Simulation summary

r2SCAN+rVV10 predicts that the added Co atom (originally bonded to 4 Cl) carrying 1 N2H4 on CoCl2(10-14) with one added CoCl2 unit (1.49 nm² cell) has a Bader charge of the Co atom of 1.17 e, a summed ligand Bader charge of 0.18 e, a Δz(Co), outward positive of 0.58 Å, a minimum Co-surface bond length of 2.27 Å and a number of surface bonds retained by the Co atom of 2. r²SCAN gives Co replacing In (Co_In) in ordered In0.25Al0.75P (P-43m) (an ordered alloy) (remark: this charge state isn't settled) a Bader charge of the Co atom in charge state 0 of 0.58 e.